Computed values

Within MEAM (force field), hexagonal MnFe₂Co (P6̄m2, no. 187) (remark: without LO-TO splitting) is found to have a top optical phonon of 293 cm⁻¹.

La3Co3Sb (P63/m) was studied in r²SCAN (remark: doubtful; without LO-TO splitting), where its top optical phonon equals 275 cm⁻¹.

Within GGA-PBEsol, hexagonal Hf₄SnC₂Se (P6̄m2, no. 187) (remark: without LO-TO splitting) is found to have a top optical phonon of 596 cm⁻¹.

cubic Ta₂MoFe (Fm3̄m, no. 225) was studied in EAM (force field) (remark: without LO-TO splitting), where its top optical phonon equals 218 cm⁻¹.